Calculated properties

According to HSE06, as a correction to r2SCAN+rVV10, the (100) surface of Zn2PN3 in Cmc21 has an IP_HSE06 of 5.92 eV and an electron affinity χ of the lowest-energy surface calculated with HSE06 of 1.69 eV.
According to HSE06, as a correction to r2SCAN+rVV10, Ag<sub>2</sub>In<sub>2</sub>TeSe<sub>3</sub>(001) in C2, #5 (remark: from the mean of two faces 0.3 eV apart) has an IP_HSE06 of 5.76 eV and an electron affinity χ of the lowest-energy surface calculated with HSE06 of 4.75 eV.